Calculations on Pd substituting for Al in CuAlTe2 in I-42d (1 in 8) with HSE06 (remark: doubtful: it includes the strain energy of another functional's geometry) yield a ΔE<sub>sub</sub> of 2.1 eV.
With LDA, we obtain for O substituting for N in a sheet of HfNAt (1 in 8) (remark: doubtful: it includes the strain energy of another functional's geometry) a ΔE<sub>sub</sub> of -1.8 eV.
Calculations on a Mn-for-Si substitution in beta-molybdenum disilicide (1 out of 18) with MACE-MPA-0 (machine-learned potential) yield a ΔE<sub>sub</sub> of 1.2 eV.
With r²SCAN+rVV10, we obtain for Mn substituting for Mg in Mg3N2 in Ia-3 (1 in 24) a ΔE<sub>sub</sub> of 1.0 eV.
With SG4, we obtain for Bi substituting for Ge in Ag2GeS3 in Cmc21 (1 in 6) (remark: doubtful: it includes the strain energy of another functional's geometry) a ΔE<sub>sub</sub> of 1.1 eV.
Calculations on a Mo-for-W substitution in RuWHfC in P-6m2 (1 out of 8) with PBEsol yield a ΔE<sub>sub</sub> of 0.0 eV.
Calculations on an Ag-for-Bi substitution in anti-ThCr2Si2-type BiLa<sub>2</sub>O<sub>2</sub> (1 out of 5) with PBEsol yield a ΔE<sub>sub</sub> of 1.4 eV.
Calculations on a vanadium-for-Ru substitution in WC-type ruthenium monoboride (1 out of 18) with HSE06 yield a ΔE<sub>sub</sub> of 1.0 eV.
Calculations on a Pt-for-Ag substitution in Zn<sub>3</sub>Ag<sub>2</sub>Au<sub>6</sub> in C2/m (1 out of 6) with PET-MAD-S 1.6 (machine-learned potential) yield a ΔE<sub>sub</sub> of -0.5 eV.
Calculations on an O-for-N substitution (site 4 of 6) in Al<sub>3</sub>Ga<sub>2</sub>ScN<sub>6</sub> in P3m1 (1 out of 18) with r²SCAN+rVV10 yield a ΔE<sub>sub</sub> of -0.6 eV.
Calculations on Mo substituting for Zr (site 1 of 2) in ScHfZr6 in P-6m2 (1 in 18) with r2SCAN (remark: doubtful) yield a ΔE<sub>sub</sub> of 1.1 eV.
Calculations on a Ti-for-vanadium substitution in Rh<sub>5</sub>VMg<sub>2</sub>B<sub>2</sub> in P4/mbm (1 out of 4) with r2SCAN yield a ΔE<sub>sub</sub> of -1.0 eV.
With r²SCAN+D3(BJ), we obtain for a Cl-for-Se substitution (site 2 of 5) in Sn<sub>4</sub>TaSe<sub>10</sub> in P-3m1 (1 out of 30) a ΔE<sub>sub</sub> of -0.6 eV.
With PBEsol, we obtain for an Au-for-Zn substitution in ordered Hg<sub>0.75</sub>Zn<sub>0.25</sub>S<sub>0.5</sub>Se<sub>0.5</sub> in Cmm2 (1 out of 4) a ΔE<sub>sub</sub> of 2.0 eV.
With HSE06, we obtain for a C-for-P substitution (site 1 of 2) in La<sub>4</sub>SbP<sub>2</sub>Se in P2/m (1 out of 8) a ΔE<sub>sub</sub> of 4.2 eV.
Calculations on Mo substituting for Cr in HfZrCr4 in F-43m (1 in 16) with HSE06 yield a ΔE<sub>sub</sub> of -1.2 eV.
With r2SCAN, we obtain for a Ge-for-Sb substitution (site 1 of 3) in Ga<sub>7</sub>P<sub>2</sub>As<sub>2</sub>Sb<sub>3</sub> in Cm (1 out of 9) a ΔE<sub>sub</sub> of 0.2 eV.
Calculations on Ga substituting for Ge in CaYAuGe in F-43m (1 in 8) with optB88-vdW (remark: doubtful: it includes the strain energy of another functional's geometry) yield a ΔE<sub>sub</sub> of 0.2 eV.
Calculations on a Te-for-Sb substitution (site 2 of 2) in ordered Ga<sub>0.5</sub>Al<sub>0.5</sub>As<sub>0.75</sub>Sb<sub>0.25</sub> in Cm (1 out of 6) with r²SCAN+D3(BJ)-ATM yield a ΔE<sub>sub</sub> of 0.5 eV.
With PBEsol, we obtain for a Cr-for-B substitution in zincblende boron phosphide in F-43m (1 out of 27) (remark: doubtful) a ΔE<sub>sub</sub> of 3.8 eV.
Calculations on a Ga-for-Zn substitution in InZnAuSc in F-43m (1 out of 8) with PET-MAD-S 1.6 (machine-learned potential) yield a ΔE<sub>sub</sub> of 0.2 eV.
Calculations on a Mo-for-Nb substitution (site 1 of 6) in ordered NbAs<sub>0.25</sub>P<sub>0.75</sub> in Pmm2 (1 out of 16) with BLYP (remark: doubtful: it includes the strain energy of another functional's geometry) yield a ΔE<sub>sub</sub> of 0.7 eV.
Calculations on a Cl-for-I substitution (site 3 of 6) in rhenium triiodide in P2<sub>1</sub>/m (1 out of 18) with r2SCAN (remark: doubtful: it includes the strain energy of another functional's geometry) yield a ΔE<sub>sub</sub> of -0.8 eV.
Calculations on an In-for-Ta substitution (site 1 of 2) in IrTa in Pmma (1 out of 12) with r2SCAN yield a ΔE<sub>sub</sub> of 1.3 eV.